First-principles data

Si5C in P3m1, at 4 GPa | MACE-MPA-0 (machine-learned potential) | lowest optical phonon at the zone centre (negative if imaginary) 87.90 cm⁻¹
cubic Laves phase NbCo2, +3% uniaxial strain along [111] | HSE12s | lowest optical phonon at the zone centre (negative if imaginary) 66.36 cm⁻¹
CaF2-type platinum dialuminide, -3.6% uniaxial strain along [001] | DFT (PBEsol) | lowest optical phonon at the zone centre (negative if imaginary) 239.6 cm⁻¹
Al2AsSb in P3m1 | DFT (LDA) | lowest optical phonon at the zone centre (negative if imaginary) 53.61 cm⁻¹